First-principles data

Compound, Symmetry, Theory, Result
Ta2Mn3Si, P6_3/mmc, r2SCAN, average Bader volume of Ta 14.9 Å3; average Bader volume of Mn 12.1 Å3; average Bader volume of Si 14.8 Å3
LaSnS3, Pnma, r2SCAN, number of electrons in occupied 3p states per S atom 4.6; centroid of the occupied S 3p PDOS (EF = 0) -3.69 eV
CsCmS2, R-3m, r2SCAN+rVV10 shifted to the HSE06 gap, refractive index at 589 nm (E ⊥ c) 2.40; c-axis refractive index at 589 nm 2.27
Nb5H4, I4/m, r2SCAN, V/N 11.3 A^3/atom
BaMnNpO5, C2/c, HSE06, calculated lowest direct bandgap 2.56 eV
NaBi2IrO6, P21/c, r2SCAN shifted to the HSE06 gap, n(0) 2.89; high-frequency dielectric constant 8.38; index of refraction at 589 nm 2.16; long-wavelength Δn 0.572; Δn at 589 nm 0.409; direct absorption onset at α = 1 μm⁻¹ 1.54 eV
Sr2ScIrO6, C2/m, r2SCAN, density 6.64 g/cm³
Ta4W3, R-3m, r2SCAN, V/N 16.9 A^3/atom
TiNbZnIn, Pmmm, r2SCAN, density of states at the Fermi energy 0.52 per eV per atom
Sr2SnSb4, P-4m2, r2SCAN+rVV10, wavelength of the reflectance dip 540 nm; R at the reflectance dip 31 %
RbPt2Se3, R-3m, r2SCAN+rVV10, bulk modulus B 34 GPa
C10H14CuIS2, C2/m, r2SCAN+rVV10, mean Bader charge on copper atoms 0.42 e; mean Bader charge on carbon atoms -0.06 e; mean Bader charge on hydrogen atoms 0.05 e; mean Bader charge on sulfur atoms 0.01 e; mean Bader charge on iodine atoms -0.52 e